With HSE06, we obtain for Y-site Zr in LaYOs4 (F-43m, #216) (substituted fraction x = 1/4) a ΔE_sub of 0.04 eV.